Q: What does PBEsol give for the (010) surface of SnGe2Se3 (space group Cm) (6.0 Å film)?
A: The VBM depth below vacuum is 4.65 eV.

Task: estimate the r2SCAN result for CuSn4 (space group Ccce).
Answer: enthalpy of formation 0.13 eV atom⁻¹

Task: estimate the PBEsol result for a neutral In monovacancy in ordered YSc0.5In0.5N2 (space group R3m) (32-atom supercell).
Answer: mean outward NN displacement Δr around the defect 0.118 angstrom and maximum atomic displacement in the host lattice 0.124 angstrom

Q: What does LDA give for PbBa3S4O12 (space group Pm)?
A: The computed band gap is 4.08 eV.

Task: estimate the HSE06@PBE result for Mg6TeSeO12 (space group R-3).
Answer: computed band gap 4.45 eV

Task: estimate the PBEsol result for a neutral N monovacancy in Mg3NF3 (space group Pm-3m) (supercell size: 28 atoms, reference: pure elements).
Answer: defect formation enthalpy ΔHf 5.99 eV

Task: estimate the PBE result for Al5Co2Rh3 (space group C2/m).
Answer: lattice parameter along the a axis 12.50 angstrom, unit cell dimension b 4.168 angstrom, unit cell dimension c 5.117 angstrom, crystallographic density Dx 7.272 g/cm^3, ⟨dNN⟩ 2.513 angstrom and lattice angle β of the conventional cell 105.9 degrees

In experiments on Cu (Fm-3m), the mean surface energy is 1.72 J/m² (at melting point).
Q: What does LDA give for the (10-11) hcp copper surface (space group P6_3/mmc) (3.9 Å thin film) (remark: doubtful: it includes the strain energy of another functional's geometry)?
A: The surface energy is 1.89 J/m2.

When Fe2B (I4/mcm) is measured, the work function is 3.3 eV.
Task: estimate the PBE result for the (101) surface of tetragonal Fe2B (space group I4/mcm) (4.8 Å film).
Answer: work function 3.95 eV

In experiments on Si (Fd-3m), the surface energy is 1.23 J/m² ({111} implied).
Task: estimate the r2SCAN result for the (001) beta-tin silicon surface (space group I4_1/amd) (7.9 Å thin film) (remark: doubtful: it includes the strain energy of another functional's geometry).
Answer: surface energy 0.86 J/m2

Q: What does PBEsol give for Cd incorporated on the Na sublattice (3-fold site) in anticotunnite sodium sulfide (on 1 of 16 sublattice sites) (remark: doubtful: the moment doesn't fit the electron count, so bands are partly filled on this k-mesh)?
A: The net μ_spin per cell is 0.628 μ_B and the maximum local spin moment is 0.098 μ_B.

Task: estimate the PBEsol result for the (010) marcasite ruthenium diphosphide surface (11.7 Å thin film).
Answer: CBM depth below vacuum 5.04 eV

Q: What does LDA give for Sb incorporated on the Se sublattice in VWSe2Te2 (space group P-6m2) (on 1 of 8 sublattice sites)?
A: The electronic DOS in a window of about ±0.4 eV centered on the Fermi energy is 0.510 states/eV per atom, the spin polarisation in the vicinity of the Fermi level is -10.42 %, the net μ_spin per cell is 2.738 μ_B and the maximum local spin moment is 0.790 μ_B.

Q: What does PBE give for the (010) surface of Ga4PAs2Sb (space group Cm) (6.2 Å film)?
A: The VBM depth below vacuum is 4.99 eV.

Q: What does PBEsol give for the (100) PdCoFe surface (space group I4mm) (4.3 Å thin film)?
A: The work function is 4.39 eV.

Q: What does r2SCAN give for Zr2Sn2GeC3 (space group Cmm2) (remark: doubtful: it includes the strain energy of another functional's geometry)?
A: The mixing enthalpy with respect to P-43m Sn4GeC3 and P-43m Zr4GeC3 is 45.85 meV/atom.